Computed values

DD-PBE0 on HSE06 geometries gives a Ta-for-Hf substitution neighboring a Ga-for-Hf substitution in ordered Hf0.5Zr0.5O2 [#7] (polar orthorhombic phase, Hf and Zr in alternate (001) planes, charge -1, spin 1/2, about C1 symmetry, nucleus: Ta with 7 O at 1.98 to 2.33 Å, part of the defect and with the most spin) (remark: transition-metal guests' couplings missed their lab check; much of the isotropic part may be the PAW potential's error; the PAW potential made test molecules' isotropic parts too large; the orbital term is left out, and may be large; the isotropic part lacks core polarization) an isotropic hyperfine coupling constant of ¹⁸¹Ta of -534 MHz. DD-PBE0 on HSE06 geometries gives a Ta-for-Zr substitution neighboring a Sr-for-Zr substitution in monoclinic zirconia [#14] (charge -2, spin 1/2, about C1 symmetry, nucleus: Ta with 7 O at 1.95 to 2.27 Å, part of the defect and with the most spin) (remark: transition-metal guests' couplings missed their lab check; much of the isotropic part may be the PAW potential's error; the PAW potential made test molecules' isotropic parts too large; the orbital term is left out, and may be large; the isotropic part lacks core polarization) an isotropic hyperfine coupling constant of ¹⁸¹Ta of -490 MHz.